GGA-PBEsol gives FrKF2 (space group R-3m) (-1.2% biaxial strain in the (0001) plane) an energy relative to the unstrained structure of 0.945 meV/atom and an average in-plane stress (tensile positive) of -0.542 GPa.

r²SCAN predicts that Y$_{6}$WO$_{12}$ (space group R$\bar{3}$, #148) (+1.5% biaxial strain in the (11-20) plane) has an energy relative to the unstrained structure of 4.774 meV/atom and an average in-plane stress (tensile positive) of 3.683 GPa.

r²SCAN gives CuZn2GaTe4 (space group I-42m) (-0.8% biaxial strain in the (100) plane) an energy relative to the unstrained structure of 0.805 meV/atom and an average in-plane stress (tensile positive) of -0.587 GPa.

r²SCAN gives Te2SeSO8 (space group Cm) ((010) in-plane biaxial strain of +1%) an energy relative to the unstrained structure of 0.634 meV/atom and an average in-plane stress (tensile positive) of 0.638 GPa.